Formula, Symmetry, System, Method, Remark, Result
monoclinic HfO2, P21/c, In on Hf's site next to Si on Hf's site, r²SCAN, some electrons of In_Hf–Si_Hf(-2) may be the host's own, binding energy of the complex (positive if bound) for In(Hf) (q = -1) + Si(Hf) (q = -1) -> (In(Hf)–Si(Hf)) (q = -2) 0.14 eV
zinc-blende GaAs, F-43m, N on As's site next to S on As's site, HSE, the host may rearrange around N_As–S_As(-1), binding energy of the complex (positive if bound) for Fermi energy at the conduction band edge 0.10 eV
m-ZrO2, -, complex formed by a chlorine-for-oxygen substitution and a scandium-for-zirconium substitution, HSE, the host may rearrange around Cl_O–Sc_Zr(+4); the host may rearrange around Cl_O(+3); the host may rearrange around Sc_Zr(+1), binding energy of the complex (positive if bound) for Cl(O) (q = +3) + Sc(Zr) (q = +1) -> (Cl(O)–Sc(Zr)) (q = +4) 1.02 eV
zinc-blende CdTe, F-43m, Cl on Te's site next to a vacancy of Cd, HSE, -, binding energy of the complex (positive if bound) for Fermi energy at the valence band edge 0.62 eV; binding energy of the complex (positive if bound) for Fermi energy at mid-gap 1.07 eV; binding energy of the complex (positive if bound) for Fermi energy at the conduction band edge 1.07 eV; binding energy of the complex (positive if bound) for neutral defects 1.69 eV
4H-SiC, -, complex formed by a boron-for-carbon substitution and the silicon vacancy, r²SCAN, B_C–v_Si(0) can rearrange into a lower defect; B_C–v_Si can rearrange into a lower defect; v_Si can rearrange into a lower defect, binding energy of the complex (positive if bound) for B(C) (q = 0) + V(Si) (q = 0) -> (B(C)–V(Si)) (q = 0) 1.69 eV
cubic In2O3, -, complex formed by a germanium-for-indium substitution and a hydrogen interstitial, HSE, -, binding energy of the complex (positive if bound) for Fermi level at the host's own trapped hole's level -0.14 eV; binding energy of the complex (positive if bound) for Fermi energy at mid-gap -0.14 eV; binding energy of the complex (positive if bound) for Fermi energy at the conduction band edge -0.14 eV; binding energy of the complex (positive if bound) for neutral defects -0.14 eV
diamond-cubic Ge, Fd-3m, complex formed by a substitutional silicon atom and a hydrogen interstitial, r²SCAN, -, binding energy of the complex (positive if bound) for Si(Ge) (q = 0) + H(i) (q = +1) -> (Si(Ge)–H(i)) (q = +1) 0.03 eV; binding energy of the complex (positive if bound) for Si(Ge) (q = 0) + H(i) (q = -1) -> (Si(Ge)–H(i)) (q = -1) 0.36 eV
wurtzite ZnO, -, complex formed by a silver-for-zinc substitution and a tin-for-zinc substitution, r²SCAN, -, binding energy of the complex (positive if bound) for Ag(Zn) (q = 0) + Sn(Zn) (q = +2) -> (Ag(Zn)–Sn(Zn)) (q = +2) 0.31 eV; binding energy of the complex (positive if bound) for Ag(Zn) (q = -1) + Sn(Zn) (q = +2) -> (Ag(Zn)–Sn(Zn)) (q = +1) 1.01 eV
ZrSiO4, I41/amd, F on O's site next to a vacancy of Si, PBE0, F_O–v_Si(+1) can rearrange into a lower defect; the host may rearrange around F_O–v_Si(+1); F_O–v_Si can rearrange into a lower defect; v_Si(0) can rearrange into a lower defect; the host may rearrange around v_Si(0); v_Si can rearrange into a lower defect, binding energy of the complex (positive if bound) for F(O) (q = +1) + V(Si) (q = 0) -> (F(O)–V(Si)) (q = +1) 2.01 eV
α-Al2O3, R-3c, Y on Al's site next to a vacancy of Al, HSE, Y_Al–v_Al(+1) can rearrange into a lower defect; the host may rearrange around Y_Al–v_Al(+1); Y_Al–v_Al can rearrange into a lower defect; the host may rearrange around v_Al(+1); v_Al can rearrange into a lower defect, binding energy of the complex (positive if bound) for Y(Al) (q = 0) + V(Al) (q = +1) -> (Y(Al)–V(Al)) (q = +1) 0.85 eV
ZnGaInO4, P2/m, "complex formed by a tin-for-gallium substitution and a tungsten-for-indium substitution, ordered alloy structure", PBE0, Sn_Ga–W_In(+4) can rearrange into a lower defect; Sn_Ga–W_In(+4) may not be converged; W_In(+3) may not be converged, binding energy of the complex (positive if bound) for Sn(Ga) (q = +1) + W(In) (q = +3) -> (Sn(Ga)–W(In)) (q = +4) -0.75 eV
wurtzite GaN, -, complex formed by a calcium-for-gallium substitution and a lithium-for-gallium substitution, HSE, the host may rearrange around Ca_Ga–Li_Ga(+1), binding energy of the complex (positive if bound) for Fermi energy at the valence band edge 1.68 eV
diamond cubic Si, Fd-3m, N on Si's site next to interstitial Ni, HSE, the host may rearrange around N_Si–Ni_i(0), binding energy of the complex (positive if bound) for neutral defects 0.45 eV
monoclinic Ga2O3, -, complex formed by a carbon-for-oxygen substitution and a hydrogen interstitial, HSE, -, binding energy of the complex (positive if bound) for Fermi energy at mid-gap -0.26 eV; binding energy of the complex (positive if bound) for Fermi energy at the conduction band edge 2.52 eV; binding energy of the complex (positive if bound) for neutral defects 1.50 eV
2H-WS2, P6_3/mmc, complex formed by a chlorine-for-sulfur substitution and the tungsten vacancy, HSE, -, binding energy of the complex (positive if bound) for Fermi energy at the valence band edge 1.61 eV; binding energy of the complex (positive if bound) for Fermi energy at mid-gap 2.30 eV; binding energy of the complex (positive if bound) for neutral defects 2.73 eV
α-quartz SiO2, -, complex formed by a magnesium-for-silicon substitution and a sulfur-for-oxygen substitution, HSE, the host may rearrange around Mg_Si(0), binding energy of the complex (positive if bound) for Mg(Si) (q = 0) + S(O) (q = 0) -> (Mg(Si)–S(O)) (q = 0) 4.00 eV
MgO, Fm-3m, complex formed by a sodium-for-magnesium substitution and a sodium-for-magnesium substitution, PBE0, -, binding energy of the complex (positive if bound) for Na(Mg) (q = 0) + Na(Mg) (q = 0) -> (Na(Mg)–Na(Mg)) (q = 0) 0.60 eV; binding energy of the complex (positive if bound) for Na(Mg) (q = -1) + Na(Mg) (q = 0) -> (Na(Mg)–Na(Mg)) (q = -1) 0.32 eV; binding energy of the complex (positive if bound) for Na(Mg) (q = -1) + Na(Mg) (q = -1) -> (Na(Mg)–Na(Mg)) (q = -2) -0.41 eV
Si2N2O, Cmc21, F on O's site next to a vacancy of N, r²SCAN, F_O–v_N can rearrange into a lower defect; v_N can rearrange into a lower defect, binding energy of the complex (positive if bound) for F(O) (q = +1) + V(N) (q = +1) -> (F(O)–V(N)) (q = +2) -0.60 eV; binding energy of the complex (positive if bound) for F(O) (q = -1) + V(N) (q = -1) -> (F(O)–V(N)) (q = -2) 0.05 eV
cubic Sc2O3, -, complex formed by a fluorine-for-oxygen substitution and a zirconium-for-scandium substitution, PBE0, -, binding energy of the complex (positive if bound) for F(O) (q = +1) + Zr(Sc) (q = +1) -> (F(O)–Zr(Sc)) (q = +2) -0.50 eV; binding energy of the complex (positive if bound) for F(O) (q = +1) + Zr(Sc) (q = 0) -> (F(O)–Zr(Sc)) (q = +1) 0.02 eV; binding energy of the complex (positive if bound) for F(O) (q = +1) + Zr(Sc) (q = -1) -> (F(O)–Zr(Sc)) (q = 0) 0.42 eV; binding energy of the complex (positive if bound) for F(O) (q = 0) + Zr(Sc) (q = -1) -> (F(O)–Zr(Sc)) (q = -1) 0.20 eV; binding energy of the complex (positive if bound) for F(O) (q = -1) + Zr(Sc) (q = -1) -> (F(O)–Zr(Sc)) (q = -2) 0.05 eV
zinc-blende Si0.5Ge0.5, F-43m, "complex formed by an antimony-for-silicon substitution and the silicon vacancy, ordered alloy structure", HSE, Sb_Si–v_Si(0) can rearrange into a lower defect; Sb_Si–v_Si can rearrange into a lower defect, binding energy of the complex (positive if bound) for neutral defects 1.22 eV
zinc-blende ZnTe, -, complex formed by a nitrogen-for-tellurium substitution and the tellurium vacancy, r²SCAN, the host may rearrange around N_Te–v_Te(-1); N_Te–v_Te can rearrange into a lower defect; v_Te can rearrange into a lower defect, binding energy of the complex (positive if bound) for N(Te) (q = -1) + V(Te) (q = 0) -> (N(Te)–V(Te)) (q = -1) 0.34 eV
anatase TiO2, -, complex formed by a nitrogen-for-oxygen substitution and an yttrium-for-titanium substitution, HSE, -, binding energy of the complex (positive if bound) for N(O) (q = +2) + Y(Ti) (q = -1) -> (N(O)–Y(Ti)) (q = +1) 0.67 eV; binding energy of the complex (positive if bound) for N(O) (q = -1) + Y(Ti) (q = -1) -> (N(O)–Y(Ti)) (q = -2) -0.43 eV
hexagonal La2O3, P-3m1, Ge on La's site next to interstitial O, r²SCAN, the host may rearrange around Ge_La–O_i(-3), binding energy of the complex (positive if bound) for Ge(La) (q = -1) + O(i) (q = -2) -> (Ge(La)–O(i)) (q = -3) 0.40 eV
zinc-blende GaP, F-43m, gallium–phosphorus divacancy, HSE, the host may rearrange around v_Ga–v_P(-4); v_Ga can rearrange into a lower defect; v_P(-3) can rearrange into a lower defect; v_P can rearrange into a lower defect; a lower state of v_P(-3) may be missing, binding energy of the complex (positive if bound) for Fermi energy at the conduction band edge 0.18 eV
β-Si3N4, -, complex formed by a boron-for-silicon substitution and a titanium-for-silicon substitution, HSE, -, binding energy of the complex (positive if bound) for B(Si) (q = 0) + Ti(Si) (q = 0) -> (B(Si)–Ti(Si)) (q = 0) 0.20 eV; binding energy of the complex (positive if bound) for B(Si) (q = -1) + Ti(Si) (q = 0) -> (B(Si)–Ti(Si)) (q = -1) 0.22 eV; binding energy of the complex (positive if bound) for B(Si) (q = -1) + Ti(Si) (q = -1) -> (B(Si)–Ti(Si)) (q = -2) -0.27 eV
bromellite (BeO), -, beryllium divacancy, PBE0, v_Be–v_Be(-3) may not be converged; v_Be–v_Be can rearrange into a lower defect, binding energy of the complex (positive if bound) for V(Be) (q = -2) + V(Be) (q = -1) -> (V(Be)–V(Be)) (q = -3) -0.42 eV
wurtzite AlN, P6_3mc, complex formed by a beryllium-for-aluminum substitution and the aluminum vacancy, r²SCAN, Be_Al–v_Al can rearrange into a lower defect; v_Al can rearrange into a lower defect, binding energy of the complex (positive if bound) for Be(Al) (q = 0) + V(Al) (q = 0) -> (Be(Al)–V(Al)) (q = 0) 0.49 eV; binding energy of the complex (positive if bound) for Be(Al) (q = -1) + V(Al) (q = 0) -> (Be(Al)–V(Al)) (q = -1) 0.14 eV; binding energy of the complex (positive if bound) for Be(Al) (q = -1) + V(Al) (q = -1) -> (Be(Al)–V(Al)) (q = -2) -0.19 eV; binding energy of the complex (positive if bound) for Be(Al) (q = -1) + V(Al) (q = -2) -> (Be(Al)–V(Al)) (q = -3) -0.60 eV
CaF2, Fm-3m, Y on Ca's site next to interstitial H, HSE, -, binding energy of the complex (positive if bound) for neutral defects 3.90 eV
ordered Hf0.5Zr0.5O2, Pc, "complex formed by a tantalum-for-hafnium substitution and the hafnium vacancy, ordered alloy structure", r²SCAN, Ta_Hf–v_Hf(-4) may not be converged; v_Hf can rearrange into a lower defect, binding energy of the complex (positive if bound) for Ta(Hf) (q = 0) + V(Hf) (q = -4) -> (Ta(Hf)–V(Hf)) (q = -4) 0.21 eV
C, Fd-3m, Sn on C's site next to interstitial C, HSE, Sn_C–C_i(+1) may not be converged, binding energy of the complex (positive if bound) for Fermi energy at the valence band edge 2.13 eV
zinc-blende InP, -, complex formed by a tin-for-indium substitution and the indium vacancy, HSE, Sn_In–v_In(+1) can rearrange into a lower defect; Sn_In–v_In can rearrange into a lower defect; v_In(0) can rearrange into a lower defect; the host may rearrange around v_In(0); v_In can rearrange into a lower defect, binding energy of the complex (positive if bound) for Sn(In) (q = +1) + V(In) (q = 0) -> (Sn(In)–V(In)) (q = +1) 0.01 eV
rutile SnO2, P4_2/mnm, complex formed by the tin vacancy and a hydrogen interstitial, HSE, v_Sn–H_i(+1) can rearrange into a lower defect; the host may rearrange around v_Sn–H_i(+1); v_Sn–H_i can rearrange into a lower defect; v_Sn(0) can rearrange into a lower defect; the host may rearrange around v_Sn(0); v_Sn can rearrange into a lower defect, binding energy of the complex (positive if bound) for Fermi energy at the valence band edge 1.76 eV